First-principles data

r²SCAN+SOC run on PdTe5 (P2/m), (1 0 0) face, 5.1 Å film (remark: doubtful: it includes the strain energy of another functional's geometry) finished: E_surf = 0.31 J m-2
vdW-DF-C09 run on BaAgInP2 (C2/m), (001) surface, 9.1 Å film (remark: doubtful: it includes the strain energy of another functional's geometry) finished: E_surf = 0.46 J m-2
HSE06 hybrid DFT run on KCl2 (C2/m), (010) surface, 4.3 Å film finished: E_surf = 0.22 J m-2
HSE06 hybrid DFT run on calcium zirconium oxide (CaZrO3) (R3c), (11-20) face, 8.4 Å film (remark: doubtful: it includes the strain energy of another functional's geometry) finished: E_surf = 1.30 J m-2